DFT results

When decomposition of adsorbed CHNH to adsorbed CH and adsorbed NH on the Ru(10$\bar{1}$1) surface is calculated with harmonic transition-state theory on optB88-vdW//rev-vdW-DF2 (remark: the same calculation in rev-vdW-DF2 missed its lab check on barriers), the log10 of the forward rate constant in s⁻¹ (200 °C) is 2.0, the log10 of the forward rate constant in s⁻¹ (300 °C) is 4.0, the log10 of the forward rate constant in s⁻¹ (400 °C) is 5.4 and the log10 of the backward rate constant in s⁻¹ (300 °C, per site at unit coverages) is -6.0. We ran HSE06 on r2SCAN geometries on a Ga atom (bonded to 4 O; 2.78 Å from the defect) at an O vacancy holding two H (charge 0; as two H on metals; the missing O was bonded to 1 In, 1 Ga and 1 Zn; nearest metals Zn at 1.5 Å, Ga at 2.0 Å, In at 2.2 Å, Ga at 2.8 Å and Zn at 3.7 Å) in a-InGaZnO (In:Ga:Zn = 2:1:1) (remark: such values missed their lab check; a learned potential made the glass) and found that its quadrupole coupling C_Q of ⁷¹Ga is -22.7 MHz. We ran r2SCAN+rVV10 on a short-circuited W(110)/Hf$_{0.5}$Zr$_{0.5}$O$_2$(001)/W(110) capacitor with a polar Pca2_1 film (8 cation planes thick, ordered alloy, bcc W strained to fit the film, abrupt single-domain model, polarization counted from cubic fluorite, with Ta in place of all the outermost cations and 1/2 O added for each outermost cation at its top interface, polarized away from the top interface) (remark: the same calculation in HSE06 missed its lab check) and found that its electron barrier (interface that the polarization points away from) is 1.97 eV, its electron barrier (interface that the polarization points toward) is 1.99 eV, its hole barrier (interface that the polarization points away from) is 2.69 eV and its hole barrier (interface that the polarization points toward) is 2.66 eV. We ran transition-state theory on RPBE//r2SCAN+rVV10 on the etch step Br2(g) → Br (on 1 Ga) + Br (on 1 N) (Br2 breaking its Br-Br bond) on bare (10$\bar{1}$0) surface of GaN (computational cell spanning 0.99 nm² in the surface plane) (remark: not checked against measurements; a lower path may exist) and found that its log10 of the rate constant of crossing the barrier in s⁻¹ (from the adsorbed state, 25 °C) is 8.8, its log10 of the rate constant of crossing the barrier in s⁻¹ (from the adsorbed state, 250 °C) is 10.3 and its log10 of the rate constant of crossing the barrier in s⁻¹ (from the adsorbed state, 600 °C) is 11.1. We ran r2SCAN+rVV10 on the band of the rock of CH3 bonded to N (mixed with the antisymmetric deformation of CH3 bonded to N; the highest in wavenumber of 4 such; one mode per cell) at the reacting site after the step N-H* + SiMe2(NMe2)2 → N-SiMe2(NMe2)* + HNMe2 on β-Si$_3$N$_4$(0001) with 6.0 NH$_2$/nm² and 6.0 NH/nm² (cell covering 1.5 square nanometres) (remark: such values missed their lab check in r2SCAN+rVV10; the product may have lower forms) and found that its harmonic wavenumber is 1293 cm-1 and its harmonic wavenumber with D in place of H is 1210 cm-1. When the Ti(C$_6$H$_6$) adsorbate on the silicon-terminated (111) face of C54-structured TiSi$_2$ already covered by 17.6 additional silicon atoms per square nanometer (1.82 nm² of surface per periodic cell) is calculated with r2SCAN+rVV10//rev-vdW-DF2 (remark: the same calculation in rev-vdW-DF2 missed its lab check on clean surfaces; the surface itself rearranges; the layer rearranges into a lower form than its reference; an adsorbed state may be short-lived; the layer is metastable; the clean surface's cell may differ in width), the change in adsorption energy from the clean surface (positive if weaker) is -0.14 eV. We ran r2SCAN + Boltzmann transport with a constant relaxation time on hexagonal Laves phase LuOs$_2$ (r2SCAN lattice parameters and atomic positions) (remark: this method missed its lab check on Hall coefficients for a constant mean free path; a component's sign depends on the scattering that is assumed; so anisotropic that a polycrystal's value can lie far from the mean) and found that its ordinary weak-field Hall coefficient at 295 K (negative if electron-like) (field along a) is 1.24 ×10⁻¹⁰ m³/C, its ordinary weak-field Hall coefficient at 295 K (negative if electron-like) (field along c) is -1.34 ×10⁻¹⁰ m³/C and its ordinary weak-field Hall coefficient at 295 K (negative if electron-like) (averaged over directions) is 0.381 ×10⁻¹⁰ m³/C. We ran r2SCAN meta-GGA on an O atom (bonded to 3 In and 1 Ga; 3.33 Å from the defect) at an O vacancy (charge +2; the missing O was bonded to 1 In and 2 Ga; nearest metals Ga at 2.1 Å, In at 2.4 Å, Ga at 2.6 Å, In at 3.3 Å and In at 3.3 Å) in amorphous In-Ga oxide (In:Ga = 2:1) (remark: such values missed their lab check; a learned potential made the glass) and found that its quadrupole coupling C_Q of ¹⁷O is 1.45 MHz and its field-gradient asymmetry η is 0.29. When the gas-phase reaction Se(NEt2)2 → SeH(NEt2) + EtN=CHMe is calculated with ωB97M-V//PBE0-D3(BJ) (remark: not checked against measurements), the reaction enthalpy at 298 K is 30.9 kJ/mol, the Gibbs energy of reaction at 298 K and 1 bar is -28 kJ/mol, the Gibbs energy of reaction at 500 K and 1 bar is -70 kJ/mol and the Gibbs energy of reaction at 700 K and 1 bar is -112 kJ/mol. When a shorted MIM capacitor with a wurtzite AlN(0001) layer and SrNbO$_3$(001) electrodes (SrO termination) (ferroelectric thickness 8 cation layers, mismatch strain applied to the cubic perovskite SrNbO$_3$, abrupt junctions, one domain) is calculated with spin-polarized r2SCAN+rVV10 on geometries relaxed without spin (remark: the same calculation in r2SCAN+rVV10 missed its lab check; the electrode is strained by up to 5.7%; an electrode reconstructed; sensitive to spin; includes any change in the interface's bonding), the change in the electron barrier on polarization switching (pointing away from the electrode minus toward it) is 3.37 eV. When an In atom (bonded to 5 O and 1 H; to 5 O without the defect; 2.21 Å from the defect) at interstitial H (charge -1; as H on metal; nearest metals Ga at 1.6 Å, In at 2.2 Å, Zn at 2.5 Å, In at 3.4 Å and Ga at 3.5 Å) in amorphous In-Ga-Zn oxide (In:Ga:Zn = 1:1:4) is calculated with r2SCAN meta-GGA (remark: such values missed their lab check, which had only other elements; a learned potential made the glass; usually not the lowest form at this charge; includes a lasting rearrangement of the glass), the quadrupole coupling C_Q of ¹¹⁵In is -204 MHz and the field-gradient asymmetry η is 0.84. When YAgSn in P6$_3$mc (r2SCAN lattice parameters and atomic positions) is calculated with r2SCAN + SOC, the product ρλ of resistivity and mean free path (constant mean free path, along a) is 69.0 ×10⁻¹⁶ Ω m², the product ρλ of resistivity and mean free path (constant mean free path, along c) is 147 ×10⁻¹⁶ Ω m² and the product ρλ of resistivity and mean free path (constant mean free path, from the conductivity's mean over directions) is 83.9 ×10⁻¹⁶ Ω m². When calcium-doped HfO$_2$, monoclinic P21/c polymorph, 3.12% cation-site substitution, 1.56% of O sites vacant as compensation (in-plane cell vectors of the polar phase's (001) plane scaled by +2% biaxial strain, own orientation of lowest energy, one special quasi-random Hf$_{31}$CaO$_{63}$ cell) is calculated with r2SCAN meta-GGA (remark: not checked against measurements), the mean static permittivity (at fixed strain) is 17.5, the static permittivity normal to the film (at fixed strain, with its long axis in the film's plane and its twofold axis in the film's plane) is 19.6, the mean optical permittivity is 4.48, the lowest principal static permittivity (at fixed strain) is 14.8, the middle principal static permittivity (at fixed strain) is 17.9 and the highest principal static permittivity (at fixed strain) is 19.7. We ran PBEsol on r2SCAN+rVV10 geometries on perovskite KTaO3 ((001) film at -2% biaxial strain, space group P4mm, pseudocubic axes a ≤ b) (remark: not checked against measurements) and found that its mean Born effective charge of K along a is 1.16 e, its mean Born effective charge of K along b is 1.16 e, its mean Born effective charge of K along c is 1.17 e, its mean Born effective charge of Ta along a is 8.57 e, its mean Born effective charge of Ta along b is 8.57 e and its mean Born effective charge of Ta along c is 7.38 e. When the pre-reactive complex for the silylation reaction CuCl + SiH$_4$ → Cu(SiH$_3$) + HCl in the gas phase (spin multiplicity 1) is calculated with ωB97X-D3(BJ), the H-Cl distance (bond that the reaction forms) is 3.67 Å and the H-Cl Mayer bond order (bond that the reaction forms) is 0.00. When the N$_\text{O}$–Ga$_\text{Si}$ complex in α-quartz SiO$_2$ in P3$_2$21 (charge 0, spin 1, about C1 symmetry, nucleus: N with 1 Si at 1.77 Å and 1 Ga at 2.00 Å, part of the defect and with the most spin) is calculated with HSE06 hybrid DFT, the isotropic ¹⁴N hyperfine coupling a is 24.4 MHz, the axial ¹⁴N hyperfine coupling b (A∥ = a + 2b) is -22.1 MHz, the quadrupole coupling eQVzz/h of ¹⁴N is -5.02 MHz, the field-gradient asymmetry η is 0.03, the net spin on the atom (in its Voronoi cell) is 1.819 electrons and the net s spin on the atom (in its PAW sphere) is 0.041 electrons. When tetragonal (P42/nmc) ZrO2 with Gd on 6.25% of the cation sites and compensating vacancies on 1.56% of the O sites (clamped to the polar phase's (111) plane at 0% biaxial strain, in its own lowest orientation, one quasi-random Zr30Gd2O63 cell) is calculated with r2SCAN+rVV10, the mean Bader charge of Gd is 2.22 e, the mean Bader charge of Zr is 2.69 e and the mean Bader charge of O is -1.35 e. When an O atom (bonded to H and C, and to Ir of the surface) of intact adsorbed CF3COOH on clean Ir(111) (adsorption density 0.98 nm⁻²) is calculated with r2SCAN+rVV10, the bond length O-H is 0.97 Å, the bond length O-C is 1.51 Å, the bond length O-Ir (to the surface) is 2.18 Å and the height above the adsorbate-free surface's top heavy atom is 2.1 Å. When a surface Mo atom (bonded to O and 10 Mo, and to Br of the adsorbate; 1.0 Å below the adsorbate-free surface's top heavy atom; one of 3 alike) beside intact adsorbed HfBr4 on Mo(110) with half a monolayer of O adsorbed at three-fold hollows in a (2×1) pattern (adsorption density 0.89 nm⁻²) is calculated with r2SCAN ΔSCF on r2SCAN+rVV10 geometries (remark: its lab check passed, but had no case like this; partly dissociated, with a bond stretched by over 18%), the core-level Mo 3d5/2 binding energy (from the Fermi level, calibrated to one measured line) is 228.06 eV, the core-level Mo 3d5/2 binding-energy shift (relative to the substrate's own line) is 0.16 eV, the initial-state part of the Mo 3d5/2 shift (relative to the substrate's own line) is 0.32 eV and the final-state (screening) part of the Mo 3d5/2 shift (relative to the substrate's own line) is -0.16 eV. When an In atom (bonded to 6 O; 3.63 Å from the defect) at an O vacancy holding one H (charge -1; as H on metal; the missing O was bonded to 1 In, 1 Ga and 2 Zn; nearest metals Ga at 1.7 Å, Zn at 1.9 Å, In at 2.4 Å, Zn at 2.5 Å and Ga at 3.5 Å) in a-InGaZnO$_4$ obtained at a quenching rate of 3 K ps⁻¹ is calculated with r2SCAN meta-GGA (remark: not checked against measurements; a learned potential made the glass; it may ionize in a larger cell; metals trap two of the electrons, and in HSE06 such forms are almost never as stable as charge +1; without the cell's charged background, about 0.2 eV higher per unit of positive charge; with the core hole its sign may differ), the initial-state In 1s binding-energy shift (relative to its element's mean in the defect-free film) is -0.44 eV and the initial-state In 1s binding-energy shift (relative to the same atom without the defect) is -0.06 eV. When an O atom (bonded to 1 In and 2 Zn; 3.36 Å from the defect) at an O vacancy holding one H (charge +1; as H on metal; the missing O was bonded to 3 In; nearest metals In at 2.1 Å, In at 2.2 Å, In at 2.9 Å, In at 3.5 Å and Zn at 3.6 Å) in amorphous In-Zn mixed oxide with a molar In-to-Zn ratio of 1:5 is calculated with LAK on r2SCAN geometries (remark: such values missed their lab check; a learned potential made the glass), the quadrupole coupling C_Q of ¹⁷O is 3.01 MHz. When the band of the C-H stretch of CH2 bonded to C and N (the 2nd highest in wavenumber of 3 such; one mode per cell) at the reacting site after the step N-H* + Hf(NEtMe)4 → N-Hf(NEtMe)3* + HNEtMe on AlN(10-10), with one NH2 on each top Al and one H on each top N (0.9 nm² cell) is calculated with rev-vdW-DF2 (remark: not checked against measurements; the product may have lower forms), the infrared intensity (per cell, field normal to the surface) is 13 km/mol. When the gas-phase reaction Sc(Me-amd)Cp2 → Sc(CH3NC(CH2)NCH3)Cp + CpH (Me-amd: N,N'-dimethylacetamidinate) is calculated with RPBE//PBE0-D3(BJ) (remark: the same calculation in ωB97M-V missed its lab check on main-group barriers; the saddle lies below the separated products), the activation enthalpy at 298 K (one step) is 202.1 kJ/mol. We ran LAK ΔSCF on r2SCAN geometries on a Zn atom (with a share of the trapped electrons; neighbours O at 1.96, 2.07 and 2.09 Å; nearest metal In at 2.61 Å; 3.09 Å from the defect) at interstitial H (charge -1; as a hydroxyl; nearest metals In at 2.7 Å, In at 2.7 Å, In at 2.9 Å, In at 3.1 Å and Zn at 3.1 Å) in amorphous In-Zn oxide (In:Zn = 1:1) (remark: not checked against measurements; a learned potential made the glass; it may ionize in a larger cell; metals trap two of the electrons, and in HSE06 such forms are almost never as stable as charge +1; includes a lasting rearrangement of the glass; without the cell's charged background, about 0.2 eV higher per unit of positive charge) and found that its core-level Zn 2p binding-energy shift (relative to its element's mean in the defect-free film) is 0.09 eV.